Simulation summary

Calculations on carbon dioxide (P42/mnm) (under an applied pressure of 6 GPa) with MACE-MPA-0 (machine-learned potential) (remark: doubtful: it includes the strain energy of another functional's geometry) yield an enthalpy relative to the Cmce phase of 14.43 meV atom⁻¹.